Computed values

Within r2SCAN+U, CrO(SO4) (P212121) (remark: the magnetic order is undecided) is found to have a magnetization M of 0.29 μB/atom.
Y7B (C2/m) was studied in DFT (r2SCAN) (remark: the magnetic order is undecided), where its magnetization M equals 0.48 μB/atom.